Compound & Space group & System & Theory & Remark & Substitution energy E_sub [eV] \\
\hline
trigonal PtSeTe & P3m1, no. 156 & As_Se, 1/9 substitution & GGA-PBE & doubtful: it includes the strain energy of another functional's geometry & 0.2 \\
hexagonal MoNiP & P-62m, no. 189 & Co_Ni, 1/9 substitution & GGA-PBEsol & - & -0.2 \\
hexagonal InAlO3 & P63/mmc, no. 194 & Ge_Al, 1/6 substitution & r2SCAN+D3(BJ) & - & 5.7 \\
monoclinic Ga4Al2As5Sb & Pm, no. 6 & Bi_Sb, 1/4 substitution & LDA & doubtful: it includes the strain energy of another functional's geometry & 0.6 \\
cubic ZrNi4Zn & F-43m, no. 216 & Sc_Zr, 1/4 substitution & GGA-PBEsol & - & 0.1 \\
α-cristobalite germanium dioxide & - & F_O, 1/16 substitution & SevenNet-0 (machine-learned potential) & - & 0.6 \\
monoclinic GaAlO3 & Cm, no. 8 & Cl_O (next to 1 Al and 2 Ga), 1/18 substitution & GGA-PBE & - & 5.5 \\
fluorite-type platinum dialuminide & - & Sn_Al, 1/16 substitution & r²SCAN & doubtful: it includes the strain energy of another functional's geometry & 0.9 \\